With BEEF-vdW, we obtain for a V<sub>Zn</sub>[0] center (site 1 of 4) in Zn<sub>6</sub>S<sub>5</sub>Te (space group R3, no. 146) (24-atom host supercell) (remark: doubtful: the moment doesn't fit the electron count, so bands are partly filled on this k-mesh) a net spin moment of the cell of 1.405 μB and a largest spin moment on one atom of 0.288 μB. With HSE06, we obtain for a Rh<sub>In</sub> center in indium monoantimonide-I (1/16 substitution) (remark: doubtful: a hybrid seldom loses a moment, so this one has probably kept a false state from its start) a net spin moment of the cell of 0.000 μB and a largest spin moment on one atom of 0.000 μB. With rVV10, we obtain for a Li<sub>i</sub>[0] center in trivanadium heptaoxide (space group Pmmn, no. 59) (40-atom host supercell) a net spin moment of the cell of 5 μB and a largest spin moment on one atom of 0.442 μB. With PBEsol, we obtain for a V<sub>F</sub>[0] center (2-fold site) in RbCsTeF<sub>6</sub> (space group P3, no. 143) (27-atom host supercell) a net spin moment of the cell of 1 μB and a largest spin moment on one atom of 0.221 μB. With r2SCAN+rVV10, we obtain for a V<sub>Sr</sub>[0] center in MgSr<sub>2</sub>S<sub>3</sub> (space group P-3m1, no. 164) (24-atom host supercell) (remark: doubtful: the moment doesn't fit the electron count, so bands are partly filled on this k-mesh) a net spin moment of the cell of 1.889 μB and a largest spin moment on one atom of 0.235 μB. Calculations on a Cd<sub>Cu</sub> center in Cu<sub>2</sub>Sc<sub>2</sub>Ba<sub>3</sub>O<sub>5</sub>S<sub>2</sub> (space group I4/mmm, no. 139) (1/4 substitution) with r2SCAN+D3(BJ) yield a net spin moment of the cell of 0.996 μB and a largest spin moment on one atom of 0.207 μB. Calculations on Pb substituting for Li in LiNb3O8 (space group Cm) (1 in 4) with LDA (remark: doubtful: the moment doesn't fit the electron count, so bands are partly filled on this k-mesh) yield a net spin moment of the cell of 0.631 μB and a largest spin moment on one atom of 0.155 μB. Calculations on a V<sub>Ni</sub>[0] center in NiFeCoO<sub>4</sub> (space group Imma, no. 74) (28-atom host supercell) with r2SCAN+rVV10 yield a net spin moment of the cell of 24 μB and a largest spin moment on one atom of 3.748 μB. With EV93, we obtain for a P<sub>O</sub> center (site 6 of 6) in Hf<sub>3</sub>Lu<sub>4</sub>O<sub>12</sub> (space group P-1, no. 2) (1/24 substitution) a net spin moment of the cell of 0.996 μB and a largest spin moment on one atom of 0.319 μB. With HSE06, we obtain for a N<sub>O</sub> center (3-fold site) in V<sub>3</sub>BaO<sub>8</sub> (space group R-3, no. 148) (1/24 substitution) a net spin moment of the cell of 2 μB and a largest spin moment on one atom of 0.823 μB. With HISS, we obtain for an As<sub>Te</sub> center (site 4 of 4) in V<sub>3</sub>TaTe<sub>8</sub> (space group P-6m2, no. 187) (1/24 substitution) (remark: doubtful: the cells may be in different spin or electronic states, so their differences needn't come from the stated change) a net spin moment of the cell of 13.61 μB and a largest spin moment on one atom of 1.995 μB. Calculations on a Ba<sub>Cs</sub> center in MoKCs<sub>2</sub>F<sub>6</sub> (space group Fm-3m, no. 225) (1/6 substitution) with r2SCAN yield a net spin moment of the cell of 8 μB and a largest spin moment on one atom of 1.956 μB. Calculations on a Pt<sub>Zn</sub> center in stannite-type copper zinc tin sulphide (1/4 substitution) with PBEsol (remark: doubtful: the moment doesn't fit the electron count, so bands are partly filled on this k-mesh) yield a net spin moment of the cell of 0.666 μB and a largest spin moment on one atom of 0.154 μB. With r2SCAN, we obtain for a Ba<sub>Cs</sub> center in FeCsF<sub>4</sub> (space group Pbcm, no. 57) (1/4 substitution) (remark: not the ground state) a net spin moment of the cell of 19 μB and a largest spin moment on one atom of 4.193 μB. With PBEsol+D3(BJ), we obtain for a V<sub>As</sub>[0] center (site 1 of 2) in Ga<sub>6</sub>NP<sub>3</sub>As<sub>2</sub> (space group Pm, no. 6) (24-atom host supercell) (remark: doubtful) a net spin moment of the cell of 0.102 μB and a largest spin moment on one atom of 0.009 μB. Calculations on a Cl<sub>Se</sub> center in Pb<sub>2</sub>MgS<sub>2</sub>Se (space group P3m1, no. 156) (1/4 substitution) with PBEsol (remark: doubtful) yield a net spin moment of the cell of 0.169 μB and a largest spin moment on one atom of 0.008 μB. With PBEsol, we obtain for a V<sub>As</sub>[0] center in half-Heusler lithium zinc arsenide (48-atom host supercell) (remark: doubtful) a net spin moment of the cell of 0.330 μB and a largest spin moment on one atom of 0.015 μB. With LDA, we obtain for an Y<sub>i</sub>[0] center in ZrY<sub>2</sub>O<sub>5</sub> (space group C2/c, no. 15) (32-atom host supercell) (remark: doubtful: the moment doesn't fit the electron count, so bands are partly filled on this k-mesh) a net spin moment of the cell of 0.776 μB and a largest spin moment on one atom of 0.118 μB. Calculations on an I<sub>Te</sub> center in ZrOTe (space group P4/nmm, no. 129) (1/8 substitution) with r2SCAN (remark: doubtful) yield a net spin moment of the cell of 0.091 μB and a largest spin moment on one atom of 0.017 μB. Calculations on a V<sub>Ga</sub>[0] center (site 2 of 4) in ordered Ga<sub>0.8</sub>Al<sub>0.2</sub>Sb (space group Cm, no. 8) (30-atom host supercell) with LDA yield a net spin moment of the cell of 0.996 μB and a largest spin moment on one atom of 0.207 μB. With BEEF-vdW, we obtain for an In<sub>Sn</sub> center in zinc hexafluorostannate (space group R-3, no. 148) (1/4 substitution) a net spin moment of the cell of 1 μB and a largest spin moment on one atom of 0.083 μB. Calculations on a H<sub>i</sub>[0] center in chromium diarsenide (space group Pnn2, no. 34) (36-atom host supercell) with SCAN+rVV10 (remark: doubtful: the moment doesn't fit the electron count, so bands are partly filled on this k-mesh) yield a net spin moment of the cell of 0.554 μB and a largest spin moment on one atom of 2.636 μB. Calculations on a V<sub>As</sub>[0] center (site 3 of 5) in Ga<sub>2</sub>In<sub>4</sub>PAs<sub>5</sub> (space group Pm, no. 6) (24-atom host supercell) with mBEEF (remark: doubtful) yield a net spin moment of the cell of 0.403 μB and a largest spin moment on one atom of 0.054 μB. With LDA, we obtain for a V<sub>B</sub>[0] center (3-fold site) in cesium octahydridotriborate (space group Cmcm, no. 63) (72-atom host supercell) a net spin moment of the cell of 1 μB and a largest spin moment on one atom of 0.428 μB.